(010)-oriented V₂MgSe₄ surface [C2/m, No. 12], 8.5 Å film
functional: DFT-PBEsol
theoretical electronic band gap: 0.00 eV

(101̄1)-oriented AlYSi₂ surface [P3̄m1, No. 164], 16.9 Å film
functional: vdW-DF2
remark: doubtful: it includes the strain energy of another functional's geometry
γ_surf: 1.01 J/m^2

(001)-oriented Ga₂PtCa surface [Cmcm, No. 63], 13.8 Å film
functional: DFT-r2SCAN
vacuum work function: 4.19 eV

Zn₃Hg₃Se₄Te₂ [Cm, No. 8], neutral interstitial Zn, 36-atom cell, from the pure elements
functional: rev-vdW-DF2
remark: doubtful: it includes the strain energy of another functional's geometry
defect formation energy: 0.37 eV

CdCuAgGeSe₄ [I4̄, No. 82]
functional: DFT-r2SCAN
lattice parameter a: 5.890 angstrom
c lattice constant: 11.38 angstrom

NiAl [I41/amd], Ga substituting for Al, 1 in 18
functional: r2SCAN+rVV10
substitutional energy: 0.42 eV

Ga₂Pd₂MgCa [P3̄m1, No. 164], Au substituting for Pd, 1 in 12
functional: HSEsol
mean density of states in a window of roughly ±0.4 eV centred on EF: 0.342 states/eV per atom

CdAt₂ [C2/m, No. 12]
functional: r2SCAN+rVV10
electron effective mass: 0.14 m_0